Computed values

1. MgCoPt2B (space group P4/mmm), on the lattice of MgCoNi2B: DFT-PBEsol Hill-averaged shear modulus G_H 144.3 GPa, VRH Young's modulus 387.4 GPa, elastic stiffness coefficient c11 881.7 GPa, elastic stiffness coefficient c12 299.6 GPa, elastic stiffness coefficient c13 228.6 GPa, elastic stiffness coefficient c33 533.1 GPa
2. orthorhombic PtAgCuAl intermetallic (space group No. 47): PET-MAD-S 1.6 (machine-learned potential) Hill-averaged shear modulus G_H 54.58 GPa, VRH Young's modulus 145.4 GPa, Poisson's ratio (Voigt–Reuss–Hill average) 0.332, longitudinal sound speed in the polycrystalline material 4.376 km/s, aggregate shear-wave velocity V_S 2.196 km/s, Debye temperature (elastic) 301.2 K
3. BeZn2SSe2 (space group Imm2): PET-OMAD-S (machine-learned potential) Hill-averaged shear modulus G_H 35.39 GPa, VRH Young's modulus 91.10 GPa, Poisson's ratio (Voigt–Reuss–Hill average) 0.287, longitudinal sound speed in the polycrystalline material 5.021 km/s, aggregate shear-wave velocity V_S 2.744 km/s, Debye temperature (elastic) 338.9 K
4. cubic cadmium mercury sulfide (CdHg3S4) (space group No. 215), at the lattice parameters of MgHg3S4: DFT-r2SCAN Hill-averaged shear modulus G_H 13.38 GPa, VRH Young's modulus 37.65 GPa, elastic stiffness coefficient c11 76.90 GPa, elastic stiffness coefficient c12 62.89 GPa, elastic stiffness coefficient c44 20.60 GPa
5. ZrTiPt2Si2 (space group R3m): DFT-PBEsol Hill-averaged shear modulus G_H 70.00 GPa, VRH Young's modulus 185.1 GPa, elastic stiffness coefficient c11 278.5 GPa, elastic stiffness coefficient c12 124.7 GPa, elastic stiffness coefficient c13 117.6 GPa
6. tetragonal CFN (space group No. 107): PET-MAD-S 1.6+D3(BJ) (machine-learned potential) Hill-averaged shear modulus G_H 3.01 GPa, VRH Young's modulus 8.05 GPa, elastic stiffness coefficient c11 10.54 GPa, elastic stiffness coefficient c12 9.71 GPa, elastic stiffness coefficient c13 1.42 GPa, elastic stiffness coefficient c33 30.18 GPa
7. Ca2Cu2Cr2TeS5 (space group Pm): DFT-PBEsol Hill-averaged shear modulus G_H 31.42 GPa, VRH Young's modulus 81.23 GPa, maximum atom-resolved spin moment 2.802 μB, Poisson's ratio (Voigt–Reuss–Hill average) 0.293, longitudinal sound speed in the polycrystalline material 4.889 km/s, aggregate shear-wave velocity V_S 2.647 km/s
8. trigonal Hg5Se4Te (space group No. 156): Stillinger-Weber (force field) Hill-averaged shear modulus G_H 17.09 GPa, VRH Young's modulus 45.88 GPa, elastic stiffness coefficient c11 71.27 GPa, elastic stiffness coefficient c12 37.98 GPa, elastic stiffness coefficient c13 35.26 GPa, elastic stiffness coefficient c33 78.01 GPa
9. tetragonal YCrPd6 intermetallic (space group No. 123): PET-OMat-S (machine-learned potential) (remark: not the ground state) Hill-averaged shear modulus G_H 56.55 GPa, VRH Young's modulus 147.6 GPa, elastic stiffness coefficient c11 176.6 GPa, elastic stiffness coefficient c12 102.5 GPa, elastic stiffness coefficient c13 101.6 GPa, elastic stiffness coefficient c33 170.5 GPa
10. monoclinic In5P2As2Sb (space group No. 5): MACE-MPA-0 (machine-learned potential) Hill-averaged shear modulus G_H 22.14 GPa, VRH Young's modulus 58.53 GPa, Poisson's ratio (Voigt–Reuss–Hill average) 0.322, Vickers hardness H_V from an empirical formula 3.344 GPa, longitudinal sound speed in the polycrystalline material 4.051 km/s, aggregate shear-wave velocity V_S 2.077 km/s
11. trigonal BiGaSeO6 (space group No. 149): DFT-HSE06 Hill-averaged shear modulus G_H 73.28 GPa, VRH Young's modulus 190.6 GPa, elastic stiffness coefficient c11 296.7 GPa, elastic stiffness coefficient c12 137.9 GPa, elastic stiffness coefficient c13 96.23 GPa, elastic stiffness coefficient c33 212.4 GPa
12. trigonal barium manganese oxide (BaMnO2) (space group No. 152): SevenNet-0 (machine-learned potential) Hill-averaged shear modulus G_H 22.98 GPa, VRH Young's modulus 61.75 GPa, elastic stiffness coefficient c11 93.19 GPa, elastic stiffness coefficient c12 49.96 GPa, elastic stiffness coefficient c13 51.21 GPa, elastic stiffness coefficient c33 101.8 GPa